We ran DFT-PBEsol on the triclinic Cu2LaNi (001) surface (space group P-1, no. 2) (t_film = 12.0 Å) and found that its surface energy per unit area is 1.34 J/m². When monoclinic Al7Co (space group P2/m, no. 10) is calculated with WC, the electronic DOS in a window of about ±0.4 eV centered on the Fermi energy is 0.465 states/eV per atom. We ran PET-OMat-S (machine-learned potential) on a neutral Sc-on-Ti antisite (Sc_Ti) in monoclinic CoScSi2Ti (space group C2/m, no. 12) (30-site supercell, all Δμ = 0 relative to the elemental phases) and found that its formation energy E_f is -0.15 eV. When the hexagonal Sc2SeTe (11-20) surface (space group P-6m2, no. 187) (t_film = 9.7 Å) is calculated with PET-OMat-S (machine-learned potential), the surface energy per unit area is 0.69 J/m². We ran DFT-r2SCAN on the (110) surface of TiRh4Al5 (space group P4/mmm) (6.3 Å film) and found that its WF is 4.63 eV. We ran DFT-HSE06 on rhombohedral Ga6Ge5La3Si (space group R3, no. 146) and found that its calculated energy band gap is 0.00 eV. When rhombohedral Ba4HfO12Ru3 (space group R-3m, no. 166) is calculated with DFT-r2SCAN, the ΔHf is -2.51 eV atom⁻¹. We ran DFT-PBEsol on the tetragonal As4SSc5 (110) surface (space group I4/m, no. 87) (t_film = 12.0 Å) and found that its calculated energy band gap is 0.00 eV. When a neutral Co-on-Ni antisite (Co_Ni) (site 3 of 3) in orthorhombic CoFe2Ni5 (space group Pbam, no. 55) (supercell of 32 atoms) is calculated with r2SCAN+rVV10, the electronic DOS in a window of about ±0.4 eV centered on the Fermi energy is 0.543 states/eV per atom, the spin polarization near the Fermi level is -50.11 %, the cell spin magnetic moment is 45.73 Bohr magnetons and the largest atomic spin magnetic moment is 3.125 Bohr magnetons. When the tetragonal Al2Co2Cu (110) surface (space group I4/mmm, no. 139) (t_film = 4.0 Å) is calculated with vdW-DF2, the magnetic moment is 0.44 μ_B/atom. We ran DFT-r2SCAN on a neutral N vacancy (site 2 of 5) in In5GaN5Sb (space group P3m1) (36-atom cell) and found that its average displacement of first-nearest-neighbor atoms away from the defect site is -0.093 Å and its largest atomic shift in the host crystal is 0.268 Å. We ran sX-LDA on the trigonal As2Be2LiNa (11-20) surface (space group P-3m1, no. 164) (t_film = 9.5 Å) and found that its ionisation energy is 4.91 eV. We ran TM on a neutral H interstitial defect (H_i) in rhombohedral AlAs6In6Sb (space group R3m, no. 160) (supercell of 42 atoms) and found that its calculated electronic gap between occupied and empty levels is 0.000 eV. We ran r2SCAN+SOC on the tetragonal InPt2Ti2 (100) surface (space group P4/mbm, no. 127) (t_film = 11.0 Å) and found that its WF is 4.15 eV. When the tetragonal Fe7Ir (100) surface (space group I4/mmm, no. 139) (t_film = 4.0 Å) is calculated with r2SCAN+rVV10, the WF is 4.81 eV. When a neutral Si-on-Rh antisite (Si_Rh) in orthorhombic NbRhSi (space group Pnma, no. 62) (supercell of 24 atoms) is calculated with r2SCAN+SOC, the electronic DOS in a window of about ±0.4 eV centered on the Fermi energy is 0.444 states/eV per atom. When trigonal Ba2NiO6Pt (space group P3m1, no. 156) is calculated with DFT-HSE06 (remark: doubtful: it includes the strain energy of another functional's geometry), the energy relative to the composition-weighted average of BaNiO3 and BaPtO3 in their P63mc forms is 7.002 meV/atom. When the NiAs-type ScTe (11-20) surface (space group P63/mmc, no. 194) (t_film = 18.2 Å) is calculated with DFT-r2SCAN, the average nearest-neighbor distance is 2.906 Å, the slab thickness between the outermost nuclei is 17.05 Å and the minimum atomic pair distance r_min is 2.813 Å. We ran mBEEF on a neutral B interstitial in La3Rh9B2Ge (space group P-3m1) (30-atom cell, from the pure elements) (remark: doubtful: it includes the strain energy of another functional's geometry) and found that its formation energy E_f is 0.38 eV. We ran rVV10 on substitutional Cl on the Te site (Cl_Te) (site 3 of 6) in monoclinic MoSTe3W (space group Pm, no. 6) (site fraction 1/12) and found that its electronic DOS in a window of about ±0.4 eV centered on the Fermi energy is 0.358 states/eV per atom. We ran DFT-r2SCAN on tetragonal BaO6ReSr2 (space group I4/m, no. 87) and found that its atomic volume is 15.7 Å^3/atom. When substitutional Sn on the Sb site (Sn_Sb) in rhombohedral Bi2S3Sb2 (space group R-3m, no. 166) (site fraction 1/8) is calculated with r2SCAN+D3(BJ), the substitution energy is 0.60 eV. When the rhombohedral Bi2LaY (11-20) surface (space group R-3m, no. 166) (t_film = 9.1 Å) is calculated with TM, the WF is 3.64 eV. When a (11-20) film of MgZn3Te4 (about 11 Å thick) is calculated with DFT-HSE06, the calculated Eg (direct) is 2.977 eV. When a neutral vacancy on the La sublattice (V_La) (3-fold site) in tetragonal As5La8P (space group I-4, no. 82) (28-site supercell, all Δμ = 0 relative to the elemental phases) is calculated with AM05 (remark: doubtful: it includes the strain energy of another functional's geometry), the formation energy E_f is 2.09 eV. When a neutral Cu interstitial (Cu_i) in hexagonal Au3Cu2In3Pd (space group P-62m, no. 189) (27-site supercell, all Δμ = 0 relative to the elemental phases) is calculated with DFT-HSE06 (remark: doubtful: it includes the strain energy of another functional's geometry), the formation energy E_f is 0.73 eV. We ran DFT-r2SCAN on monoclinic Au6Bi2In3Sb (space group Cm, no. 8) and found that its atomic volume is 24.0 Å^3/atom. When CaZrGe2O7 (space group C2) is calculated with DFT-r2SCAN (remark: doubtful), the directionally averaged hole effective mass (harmonic mean) is 2.139 mₑ. When a neutral vacancy on the Ga sublattice (V_Ga) in orthorhombic GaHf3N (space group Cmcm, no. 63) (supercell of 30 atoms) is calculated with DFT-r2SCAN, the average displacement of first-nearest-neighbor atoms away from the defect site is -0.033 Å and the largest atomic shift in the host crystal is 0.088 Å. When the hexagonal In3Ir2Sc3 (10-10) surface (space group P-62m, no. 189) (t_film = 19.2 Å) is calculated with DFT-HSE06 (remark: doubtful: it includes the strain energy of another functional's geometry), the surface energy per unit area is 1.64 J/m². We ran DFT-r2SCAN on tetragonal AuErRuSn (space group I-4m2, no. 119) and found that its magnetic moment is 0.77 μ_B/atom. We ran TASK on the (010) surface of Cr2B (space group Fddd) (5.5 Å film) and found that its WF is 3.43 eV. Experimentally, Cr2B (Fddd) has a work function of 2.46 eV (extrapolated to 0 K from linear high-temperature dependence).